formula	space group	functional	cell volume per atom [Å3/atom]
La2Pt4CuSi3	P-4m2	DFT-r2SCAN	18.3